Computed values

At the r2SCAN+rVV10 level, the reaction SiH2Cl2(g) → SiHCl2* + H* (dissociative adsorption) at two neighbouring rebonded atoms at a step's foot (bare Si and bare Si) on clean Si(001)-2x1, rebonded SB-stepped (periodic surface cell, 4.73 nm²) (remark: not checked against measurements; the steps were kept buckled, though a level form with spins is lower in some methods) shows a reactant adsorption energy (negative if bound) of -0.62 eV.
According to PBE0-D3(BJ), the gas-phase reaction SiMe(OMe)3 + NH3 → SiMe(NH2)(OMe)2 + MeOH (remark: not checked against measurements; the barrier from the reactants' complex may be much higher) has a one-step enthalpic barrier at 298 K, measured from the isolated reactants of 111.2 kJ mol⁻¹ and an Eyring activation entropy of one step at 298 K and 1 bar, with separated reactants as reference of -173 J/(mol K).
According to HISS, a hydrogen interstitial defect in zinc blende InP (total magnetization (μB): 1 for q = 0, 0 for q = -1, metastable minimum for q = 0) (remark: one charge is never the lowest (negative U); this method missed its lab check) has a (0/-) charge transition level above the VBM of 0.73 eV and a (0/-) charge transition level below the CBM of 1.00 eV.
At the HSE06 on r2SCAN geometries level, an O atom (neighbours Ga at 1.91 Å (which has 4 O), Zn at 2.09 Å (5 O), Zn at 2.12 Å (4 O), In at 2.17 Å (5 O); 2.63 Å from the defect) at an O vacancy holding one H (charge +1; as H on metal; the missing O was bonded to 2 In and 2 Zn; nearest metals In at 2.0 Å, Zn at 2.2 Å, Zn at 2.2 Å, In at 2.6 Å and Zn at 3.2 Å) in amorphous InGaZnO4 (remark: such values missed their lab check; a learned potential made the glass) shows a ¹⁷O QCC (C_Q) of 2.13 MHz and a quadrupolar asymmetry parameter ηQ of 0.75.
At the rev-vdW-DF2 level, adsorbed TaF2 + adsorbed H → adsorbed TaF + adsorbed HF on Si-terminated TaSi2(10-12) (remark: the saddle is only one stage's, and another may be higher; DFT didn't follow the whole path) shows a Ta–F distance in the transition state, breaking bond of 2.16 Å, a F-H bond length in the transition state (forming bond) of 1.23 Å, a rigid-slab imaginary frequency at the first-order saddle point, given as a positive number of 1009 cm⁻¹, a net charge on the adsorbate at the saddle point (Bader partitioning) of 0.40 e and a change in forward activation energy on including zero-point energy of -0.09 eV.
At the r2SCAN + Boltzmann transport with a constant mean free path level, B2 TiRh (r2SCAN-optimized geometry) (remark: this method missed its lab check; the lattice has imaginary phonons at 295 K in one or more functionals) shows a Hall carrier concentration nH at 295 K (from the magnitude of the mean RH) of 6.27 ×10²² cm⁻³ and a Hall mobility at 295 K divided by the mean free path in nm of 1.86 cm² V⁻¹ s⁻¹.
At the r2SCAN+rVV10 level, a neutral C atom on Si's site in clean Si(001)-2×1, calculated in a cell of four dimers (1.18 nm² cell) (remark: this method missed its lab check) shows a segregation energy from the ninth atomic layer to the sixth atomic layer (negative if favourable) of -0.05 eV.
According to ωB97X-D3(BJ), gaseous Si(NH2)(NMe2)3⁺ (doublet, cation of: aminotris(dimethylamino)silane) has a min. Hirshfeld spin pop., single NMe2 ligand of 0.00 and a highest dimethylamido-group spin population (Hirshfeld) of 0.49.